First-principles data

PbZrO3 [R-3, No. 148]
functional: PBEsol
remark: doubtful
phonon thermal conductivity along the c-axis at 300 K: 1.054 W/m·K
expt.: PbZrO3 (Pbam): thermal conductivity = 0.0136 W/(cm K), or 1.36 W/(m K) (ceramic, 345.2 K, 74.5% dense, measured in vacuum)

ordered CuIn0.5Al0.5S2 [I-42m, No. 121]
functional: PBEsol
remark: doubtful
phonon thermal conductivity along the c-axis at 300 K: 8.632 W/m·K